Calculated properties

## Sn3Ge2SiN8 [R3m]
HSEsol results
computed maximum gap around the Fermi energy: 1.927 eV
computed energy gap between occupied and unoccupied states: 1.927 eV

## MgCdZn<sub>6</sub>O<sub>8</sub> (magnesium cadmium zinc oxide) [P3m1, trigonal]
PBEsol+U results
computed maximum gap around the Fermi energy: 1.152 eV
computed energy gap between occupied and unoccupied states: 1.152 eV

## Na<sub>2</sub>NiGaF<sub>7</sub> (sodium nickel gallium fluoride) [Imma, orthorhombic], Pb dopant on a Na site (site 1 of 2), sublattice concentration 1/8
HSE results
remark: not the ground state
computed maximum gap around the Fermi energy: 4.783 eV
computed energy gap between occupied and unoccupied states: 0.069 eV
cell spin magnetic moment: 7 μ_B
largest atomic spin magnetic moment: 1.656 μ_B

## NaAg<sub>2</sub>InCl<sub>6</sub> (sodium silver indium chloride) [R3, rhombohedral], Cd dopant on an In site, with 25% cadmium
GGA-PBEsol results
computed maximum gap around the Fermi energy: 1.527 eV
computed energy gap between occupied and unoccupied states: 0.000 eV

## ordered AlAs<sub>0.25</sub>Sb<sub>0.75</sub> [P3m1, trigonal]
HSE results
computed maximum gap around the Fermi energy: 0.996 eV
computed energy gap between occupied and unoccupied states: 0.996 eV

## Ge<sub>3</sub>S<sub>2</sub>Se [P2<sub>1</sub>/m, monoclinic], P dopant on a S site (site 1 of 2), with 12.5% phosphorus
HSE results
computed maximum gap around the Fermi energy: 0.534 eV
computed energy gap between occupied and unoccupied states: 0.000 eV

## InGa<sub>4</sub>P<sub>2</sub>As<sub>3</sub> [I-4m2, tetragonal], neutral P antisite on the Ga site (next to 4 As), calculated in a cell of 50 atoms
HSE results
computed maximum gap around the Fermi energy: 0.849 eV
computed energy gap between occupied and unoccupied states: 0.591 eV

## rhombohedral KNbO3 [R3m], S substituting for O, 1 in 21
PBE0 results
computed maximum gap around the Fermi energy: 3.622 eV
computed energy gap between occupied and unoccupied states: 3.622 eV